Simulation summary

r2SCAN predicts that Al2Zn5S8 (I-4m2) has a mean on-site interatomic force constant (IFC) for Zn of 112 N/m, a mean on-site interatomic force constant (IFC) for Al of 201 N/m and a mean on-site interatomic force constant (IFC) for S of 157 N/m.

r2SCAN gives OsNd2LiO6 (P21/c) a mean on-site interatomic force constant (IFC) for Li of 49 N/m, a mean on-site interatomic force constant (IFC) for Nd of 200 N/m, a mean on-site interatomic force constant (IFC) for Os of 656 N/m and a mean on-site interatomic force constant (IFC) for O of 190 N/m.

r2SCAN gives Al18V2Mg3 (Fd-3m) a mean on-site interatomic force constant (IFC) for Mg of 50 N/m, a mean on-site interatomic force constant (IFC) for V of 240 N/m and a mean on-site interatomic force constant (IFC) for Al of 109 N/m.

r2SCAN predicts that lithium zinc fluorosulfate (LiZn(SO4)F) (Pnma) has a mean on-site interatomic force constant (IFC) for Li of 47 N/m, a mean on-site interatomic force constant (IFC) for Zn of 164 N/m, a mean on-site interatomic force constant (IFC) for S of 1255 N/m, a mean on-site interatomic force constant (IFC) for O of 374 N/m and a mean on-site interatomic force constant (IFC) for F of 102 N/m.

r2SCAN gives Sr2SnO(PO4)2 (C2/c) a mean on-site interatomic force constant (IFC) for Sr of 100 N/m, a mean on-site interatomic force constant (IFC) for Sn of 448 N/m, a mean on-site interatomic force constant (IFC) for P of 1003 N/m and a mean on-site interatomic force constant (IFC) for O of 321 N/m.

r2SCAN gives ordered CoGa0.5Al0.5 (Fm-3m) a mean on-site interatomic force constant (IFC) for Co of 176 N/m, a mean on-site interatomic force constant (IFC) for Ga of 176 N/m and a mean on-site interatomic force constant (IFC) for Al of 169 N/m.

r²SCAN+rVV10 gives Ca3Bi2Te6 (R-3m) a mean on-site interatomic force constant (IFC) for Ca of 65 N/m, a mean on-site interatomic force constant (IFC) for Bi of 75 N/m and a mean on-site interatomic force constant (IFC) for Te of 71 N/m.

r²SCAN+rVV10 gives Rb2K2BeAs2 (R-3m) a mean on-site interatomic force constant (IFC) for Rb of 26 N/m, a mean on-site interatomic force constant (IFC) for K of 24 N/m, a mean on-site interatomic force constant (IFC) for Be of 137 N/m and a mean on-site interatomic force constant (IFC) for As of 92 N/m.

r2SCAN gives sodium tetrafluoroberyllate (Na2BeF4) (P21/c) a mean on-site interatomic force constant (IFC) for Na of 58 N/m, a mean on-site interatomic force constant (IFC) for Be of 320 N/m and a mean on-site interatomic force constant (IFC) for F of 134 N/m.

r2SCAN gives C2AS (Ca2Al2SiO7) (P21) a mean on-site interatomic force constant (IFC) for Ca of 108 N/m, a mean on-site interatomic force constant (IFC) for Al of 484 N/m, a mean on-site interatomic force constant (IFC) for Si of 768 N/m and a mean on-site interatomic force constant (IFC) for O of 296 N/m.

r2SCAN predicts that Ba2O5S (C2/m) has a mean on-site interatomic force constant (IFC) for Ba of 113 N/m, a mean on-site interatomic force constant (IFC) for S of 1198 N/m and a mean on-site interatomic force constant (IFC) for O of 292 N/m.

r2SCAN predicts that ZnC2O4 (P21/c) has a mean on-site interatomic force constant (IFC) for Zn of 145 N/m, a mean on-site interatomic force constant (IFC) for C of 890 N/m and a mean on-site interatomic force constant (IFC) for O of 439 N/m.

r2SCAN predicts that CrNdOS2 (C2/m) has a mean on-site interatomic force constant (IFC) for Nd of 180 N/m, a mean on-site interatomic force constant (IFC) for Cr of 198 N/m, a mean on-site interatomic force constant (IFC) for O of 184 N/m and a mean on-site interatomic force constant (IFC) for S of 130 N/m.

r2SCAN gives Cu3O2F2 (P21/c) a mean on-site interatomic force constant (IFC) for Cu of 216 N/m, a mean on-site interatomic force constant (IFC) for O of 239 N/m and a mean on-site interatomic force constant (IFC) for F of 78 N/m.

r²SCAN+rVV10 predicts that NaNdSe2 (R-3m) has a mean on-site interatomic force constant (IFC) for Na of 28 N/m, a mean on-site interatomic force constant (IFC) for Nd of 119 N/m and a mean on-site interatomic force constant (IFC) for Se of 85 N/m.

r²SCAN+rVV10 gives ZnGa2TeSe3 (P1) a mean on-site interatomic force constant (IFC) for Zn of 94 N/m, a mean on-site interatomic force constant (IFC) for Ga of 150 N/m, a mean on-site interatomic force constant (IFC) for Te of 131 N/m and a mean on-site interatomic force constant (IFC) for Se of 130 N/m.

r²SCAN+U gives RbVOF3 (Pbam) a mean on-site interatomic force constant (IFC) for Rb of 34 N/m, a mean on-site interatomic force constant (IFC) for V of 568 N/m, a mean on-site interatomic force constant (IFC) for O of 283 N/m and a mean on-site interatomic force constant (IFC) for F of 123 N/m.

r2SCAN predicts that BYF (BaY2F8) (C2/m) has a mean on-site interatomic force constant (IFC) for Ba of 94 N/m, a mean on-site interatomic force constant (IFC) for Y of 267 N/m and a mean on-site interatomic force constant (IFC) for F of 98 N/m.

r²SCAN+rVV10 gives AuSrBaP (F-43m) a mean on-site interatomic force constant (IFC) for Ba of 69 N/m, a mean on-site interatomic force constant (IFC) for Sr of 50 N/m, a mean on-site interatomic force constant (IFC) for Au of 33 N/m and a mean on-site interatomic force constant (IFC) for P of 54 N/m.

r2SCAN predicts that half-Heusler YNiBi (F-43m) has a mean on-site interatomic force constant (IFC) for Y of 128 N/m, a mean on-site interatomic force constant (IFC) for Ni of 81 N/m and a mean on-site interatomic force constant (IFC) for Bi of 134 N/m.

r²SCAN+U gives olivine FePO4 (Pnma) a mean on-site interatomic force constant (IFC) for Fe of 257 N/m, a mean on-site interatomic force constant (IFC) for P of 974 N/m and a mean on-site interatomic force constant (IFC) for O of 346 N/m.

r²SCAN+U predicts that SrVF6 (P-1) has a mean on-site interatomic force constant (IFC) for Sr of 67 N/m, a mean on-site interatomic force constant (IFC) for V of 562 N/m and a mean on-site interatomic force constant (IFC) for F of 132 N/m.

r2SCAN predicts that ordered Mg0.75Hg0.25O (Cmmm) has a mean on-site interatomic force constant (IFC) for Mg of 136 N/m, a mean on-site interatomic force constant (IFC) for Hg of 170 N/m and a mean on-site interatomic force constant (IFC) for O of 144 N/m.

r2SCAN gives Pd2B (Pnnm) a mean on-site interatomic force constant (IFC) for Pd of 152 N/m and a mean on-site interatomic force constant (IFC) for B of 172 N/m.

r²SCAN+rVV10 predicts that AlMg2AgTe4 (I-42m) has a mean on-site interatomic force constant (IFC) for Ag of 46 N/m, a mean on-site interatomic force constant (IFC) for Mg of 82 N/m, a mean on-site interatomic force constant (IFC) for Al of 137 N/m and a mean on-site interatomic force constant (IFC) for Te of 108 N/m.

r2SCAN gives Péligot's salt (potassium chlorochromate) a mean on-site interatomic force constant (IFC) for K of 30 N/m, a mean on-site interatomic force constant (IFC) for Cr of 953 N/m, a mean on-site interatomic force constant (IFC) for Cl of 96 N/m and a mean on-site interatomic force constant (IFC) for O of 286 N/m.

r²SCAN+rVV10 predicts that C14H12Co3N2O12 (P-1) has a mean on-site interatomic force constant (IFC) for N of 632 N/m, a mean on-site interatomic force constant (IFC) for H of 249 N/m, a mean on-site interatomic force constant (IFC) for Co of 179 N/m, a mean on-site interatomic force constant (IFC) for C of 809 N/m and a mean on-site interatomic force constant (IFC) for O of 431 N/m.

r²SCAN+U predicts that La4FeGa3O12 (P-1) has a mean on-site interatomic force constant (IFC) for La of 182 N/m, a mean on-site interatomic force constant (IFC) for Fe of 260 N/m, a mean on-site interatomic force constant (IFC) for Ga of 269 N/m and a mean on-site interatomic force constant (IFC) for O of 168 N/m.

r2SCAN gives Mg5CaSe6 (C2/m) a mean on-site interatomic force constant (IFC) for Ca of 96 N/m, a mean on-site interatomic force constant (IFC) for Mg of 58 N/m and a mean on-site interatomic force constant (IFC) for Se of 90 N/m.

r2SCAN predicts that Mo3V (Fm-3m) has a mean on-site interatomic force constant (IFC) for V of 190 N/m and a mean on-site interatomic force constant (IFC) for Mo of 244 N/m.

r²SCAN+rVV10 gives AgYCaTe2Se (Cmcm) a mean on-site interatomic force constant (IFC) for Ag of 63 N/m, a mean on-site interatomic force constant (IFC) for Ca of 37 N/m, a mean on-site interatomic force constant (IFC) for Y of 93 N/m, a mean on-site interatomic force constant (IFC) for Te of 85 N/m and a mean on-site interatomic force constant (IFC) for Se of 92 N/m.

r2SCAN gives W7Mo (R-3m) a mean on-site interatomic force constant (IFC) for W of 296 N/m and a mean on-site interatomic force constant (IFC) for Mo of 275 N/m.